DFT results

| crystal | system | functional | remark | result |
|---|---|---|---|---|
| aqueous Si(OSiH3)2F-OSiH3 + H2PO4⁻ reaction (Si–O cleavage, SiO2 cluster model) | associative attack at 1 molar etchant, with 3 more water molecules included explicitly | ωB97M-V/SMD//B3LYP-D4 | this method missed its lab check | relative electronic energy of the pre-reactive complex (separated reactants set to zero) -38.4 kJ mol⁻¹; electronic energy of the first transition state (Si-O bond formation) relative to the separated reactants -42.9 kJ mol⁻¹; electronic energy of INT (adduct) relative to infinitely separated reactants -56.8 kJ mol⁻¹; E_elec(TS2, Si–O breaking and H transfer) − E_elec(separated reactants) -19.9 kJ mol⁻¹; electronic energy ΔE of the product complex referenced to the free reactants -37.7 kJ mol⁻¹ |
| HF2⁻-induced Si–Si bond breaking in SiH(OSiH3)(SiH3)–SiH3 in water (cluster model for native silicon oxide) | associative attack at 1 molar etchant, with 3 more water molecules included explicitly | ωB97M-V/SMD//B3LYP-D4 | this method missed its lab check | relative electronic energy of the pre-reactive complex (separated reactants set to zero) -23.3 kJ mol⁻¹; ΔE_elec of the first intermediate (adduct) vs. separated reactants -32.7 kJ mol⁻¹; relative electronic energy of TS2 (Si–Si scission, separated reactants = 0) 6.9 kJ mol⁻¹; electronic energy of the bond-cleaved second intermediate (new substituent at the center) measured from the reactants at infinite separation 4.8 kJ mol⁻¹; ΔE(TS3) vs. separated reactants (2 H transfers) 14.0 kJ mol⁻¹; electronic energy ΔE of the product complex referenced to the free reactants -164.4 kJ mol⁻¹ |
| aqueous-phase scission of the silicon–nitrogen bond in Si(CH3)3-NHSiH3 (a molecular model for SiCN) by HF | associative attack at 1 molar etchant, with 3 more water molecules included explicitly | ωB97M-V/SMD//B3LYP-D4 | this method missed its lab check | relative electronic energy of the pre-reactive complex (separated reactants set to zero) -34.1 kJ mol⁻¹; electronic energy of the first transition state (Si-F bond formation) relative to the separated reactants -9.0 kJ mol⁻¹; electronic energy of INT (adduct) relative to infinitely separated reactants -41.6 kJ mol⁻¹; electronic energy ΔE of the second TS (rupture of the Si–N bond) measured from the separated reactants -40.8 kJ mol⁻¹; electronic energy ΔE of the product complex referenced to the free reactants -77.5 kJ mol⁻¹ |
| Si(OH)3–NHCH3 + H3O⁺(aq) (Si–N acid hydrolysis, SiCN cluster model) | associative attack at 1 molar etchant, with 3 more water molecules included explicitly | ωB97M-V/SMD//B3LYP-D4 | this method missed its lab check | relative electronic energy of the pre-reactive complex (separated reactants set to zero) -96.1 kJ mol⁻¹; electronic energy of the first transition state (Si-O bond formation) relative to the separated reactants -92.0 kJ mol⁻¹; electronic energy of INT (adduct) relative to infinitely separated reactants -105.4 kJ mol⁻¹; E_elec(TS2, Si–N breaking and H transfer) − E_elec(separated reactants) -53.2 kJ mol⁻¹; electronic energy ΔE of the product complex referenced to the free reactants -162.6 kJ mol⁻¹ |
| ethylenediamine-assisted hydrolysis of the Si–N bond in the silicon nitride cluster model Si(NH2)2(OH)-NHSiH3 in aqueous solution | associative attack at 1 molar etchant, with 3 more water molecules included explicitly | ωB97M-V/SMD//B3LYP-D4 | this method missed its lab check | relative electronic energy of the pre-reactive complex (separated reactants set to zero) -45.1 kJ mol⁻¹; electronic energy of TS1 (Si–O bond formation and H transfer) relative to the separated reactants -13.6 kJ mol⁻¹; ΔE_elec of the first intermediate (adduct) vs. separated reactants -37.6 kJ mol⁻¹; electronic energy of the second saddle point (H transfer) relative to the separated-reactant asymptote -6.3 kJ mol⁻¹; ΔEel(separated reactants → adduct IM2) -73.7 kJ mol⁻¹; ΔE(TS3) vs. separated reactants (2 H transfers) -15.1 kJ mol⁻¹ |
| aqueous-phase hydrolysis of the Si-Ge linkage by water in the Si(GeH3)2F-GeH3 cluster representing SiGe | 3 additional explicit water molecules, pure water, associative mechanism | ωB97M-V/SMD//B3LYP-D4 | this method missed its lab check | relative electronic energy of the pre-reactive complex (separated reactants set to zero) -30.8 kJ mol⁻¹; E_elec rel. to isolated reactants (TS1, Si-O formation, 2 × H transfer) 23.7 kJ mol⁻¹; ΔE_elec of the first intermediate (adduct) vs. separated reactants 22.8 kJ mol⁻¹; electronic energy ΔE of the second TS (rupture of the Si–Ge bond) measured from the separated reactants 34.5 kJ mol⁻¹; electronic energy of the bond-cleaved second intermediate (new substituent at the center) measured from the reactants at infinite separation 31.6 kJ mol⁻¹; ΔE(TS3) vs. separated reactants (2 H transfers) 42.7 kJ mol⁻¹ |
| aqueous cleavage of the Si-Si bond of SiH(NH2)2-SiH3 (a cluster model of silicon-rich nitride) by OH⁻ | associative attack at 1 molar etchant, with 3 more water molecules included explicitly | ωB97M-V/SMD//B3LYP-D4 | this method missed its lab check | relative electronic energy of the pre-reactive complex (separated reactants set to zero) -32.5 kJ mol⁻¹; electronic energy of the first transition state (Si-O bond formation) relative to the separated reactants -23.3 kJ mol⁻¹; ΔE_elec of the first intermediate (adduct) vs. separated reactants -62.0 kJ mol⁻¹; relative electronic energy of TS2 (Si–Si scission, separated reactants = 0) -52.2 kJ mol⁻¹; electronic energy of the bond-cleaved second intermediate (new substituent at the center) measured from the reactants at infinite separation -83.8 kJ mol⁻¹; electronic energy of TS3 (H transfer) relative to the separated reactants -57.8 kJ mol⁻¹ |
| the aqueous cleavage of the Ge-Ge bond of Ge(GeH3)3-GeH3 (a cluster model of germanium) by HF2⁻ | 3 further explicit waters, etchant at 1 mol/L, direct path with no adduct | ωB97M-V/SMD//B3LYP-D4 | this method missed its lab check | relative electronic energy of the pre-reactive complex (separated reactants set to zero) -26.7 kJ mol⁻¹; electronic energy of the intermediate (bond cleaved, new group on the center) relative to the separated reactants 98.4 kJ mol⁻¹; electronic energy ΔE of the second TS (transfer of 2 H) measured from the separated reactants 137.0 kJ mol⁻¹; electronic energy ΔE of the product complex referenced to the free reactants -3.9 kJ mol⁻¹ |